First-principles data

## monoclinic magnesium sesquicarbide (Mg₂C₃) in C2/m, Cᵢ center
DFT-r2SCAN results
binding energy of one added C atom: -3.40 eV
volume that one added C atom takes up: 14.9 Å³
change of the cell's net moment with one C atom added: 2 μB

## orthorhombic YUTe₆ in Amm2
r²SCAN+rVV10 results
remark: the magnetic order is undecided
largest atomic moment: 2.55 μB
magnetisation: 0.12 T
size of the spin polarisation at Fermi level: 52 %

## monoclinic Sc₄SbTe₄(101) slab in C2/m
r²SCAN+rVV10 results
surface energy: 0.57 J/m2

## orthorhombic CuInTeS(101) slab in I2₁2₁2₁
HSE06, as a correction to r²SCAN+rVV10 results
remark: from the mean of two faces 0.4 eV apart; about 0.3 eV less on a face of like energy
ionisation energy by HSE06: 5.48 eV
electron affinity by HSE06 at the most stable face: 4.47 eV

## Li2TeO4 in P4122, (100) surface
DD-RSH-CAM, as a correction to r²SCAN+rVV10 results
ionisation energy by DD-RSH-CAM: 9.12 eV
electron affinity by DD-RSH-CAM: 2.45 eV

## tetragonal In₂SeS₂ in I4₁md
r²SCAN+rVV10 results
density: 4.10 g/cm³
energy above competing phases: 70 meV/atom
cohesive energy: 3.50 eV/atom

## orthorhombic vanadium monoxide (VO) in Pmmn
r²SCAN+U results
bulk modulus: 180 GPa

## cubic NbMo(310) slab in Pm-3m
DFT-r2SCAN results
surface energy: 3.10 J/m2

## orthorhombic In₂HfO₅ in Pnma
PBE0 results
formation energy: -2.29 eV/atom

## tetragonal MgZnTe₂ in P-4m2
G0W0 from r²SCAN results
calculated band gap by G0W0: 3.10 eV

## rhombohedral Rb₂GeTe₃O₁₂ in R-3m
DFT-r2SCAN results
electronic permittivity by r2SCAN: 3.54

## anatase titanium dioxide(213) slab in I4₁/amd
r²SCAN+U+rVV10 results
surface energy: 1.13 J/m2
measured: TiO2 (anatase, I41/amd): mean surface energy = 0.7 J/m²

## K2HfO3 in P63/mcm, (11-22) surface
DFT-r2SCAN results
surface energy: 0.67 J/m2

## orthorhombic Pr₆Zn₅ in Immm
DFT-r2SCAN results
density: 6.54 g/cm³
energy above competing phases: 43 meV/atom
states at Fermi level: 1.00 per eV per atom

## xenotime yttrium phosphate
DFT-r2SCAN results
electronic permittivity by r2SCAN: 3.12

## monoclinic SbO(PO₄) in C2/c
DFT-r2SCAN results
magnetic moment: 0.00 μB/atom